Simulation summary

As_Si at the Σ3 (112)[1-10] STGB in fluorite-structured CoSi2, solute at its minimum-energy site, area per solute 1.04 nm² by DFT-r2SCAN => shortest As-Co distance from the solute 2.29 Å, shortest As-Si distance from the solute 2.59 Å, Bader charge of the As solute -0.27 e, Voronoi volume of the As solute 16.6 Å³
polar orthorhombic (Pca21) HfO2 with Si on 6.25% of the cation sites, (001) film at +1% biaxial strain, one quasi-random Hf30Si2O64 cell, uniform polarization reversal with the polar and spacer layers swapping roles by r²SCAN+rVV10 (remark: the polar phase is strongly distorted) => volume per cation site (at the transition state) 33.63 Å³, computed band gap (at the transition state) 5.10 eV
adsorbed CF3CO on Ir(111) by r²SCAN+rVV10//rev-vdW-DF2 (remark: the same calculation in rev-vdW-DF2 missed its lab check) => formation energy (against H2O(g), CH4(g), HF(g) and H2(g)) 3.71 eV
CoAl (space group Pm-3m), free-standing 1.4 nm thick (110) film, 7 atomic layers by RPBE on rescaled PBEsol geometries => density of states at the Fermi level 0.482 states/(eV atom)
free-standing rutile (P42/mnm) TiO2(001) slab with 10 cation layers, after in-plane lattice relaxation, areas referred to the as-cut slab, bare surfaces by r²SCAN+rVV10 (remark: not checked against measurements; the k-mesh can miss a band edge) => ionisation energy (mean of both faces) 6.30 eV, electron affinity (mean of both faces) 3.71 eV, computed band gap (counting any surface states) 2.59 eV
a single Au adatom on bare Si(100), with buckled dimers (p(2×2)), unreacted with the surface by r²SCAN+rVV10 (remark: this method missed its lab check; may include a change of the surface itself) => binding energy against the free atom (positive if bound) 3.75 eV
amorphous In-Ga-Zn oxide (In:Ga:Zn = 1:1:4), O atom (bonded to 2 In and 2 Zn; 3.32 Å from the defect) at interstitial H (charge -1; as H on metal; nearest metals Zn at 1.7 Å, Zn at 1.8 Å, Zn at 2.2 Å, Zn at 2.7 Å and Zn at 2.9 Å) by LAK on r²SCAN geometries (remark: such values missed their lab check; a learned potential made the glass; usually not the lowest form at this charge) => quadrupole coupling C_Q of ¹⁷O 1.66 MHz
Cl-covered Ge(111), reaction AsH3(g) + Cl* → AsH2* + HCl(g) (exchange with a surface group; the two bonds swap partners) at a surface Ge atom, 1.25 nm² cell by r²SCAN+rVV10 => zero-point correction to the activation barrier (from the adsorbed state) 0.00 eV, zero-point correction to the transition-state energy (relative to the separated reactants) 0.00 eV, zero-point correction to the adsorption energy before reaction 0.00 eV, zero-point correction to the reaction energy (from the separated reactants to the separated products) -0.01 eV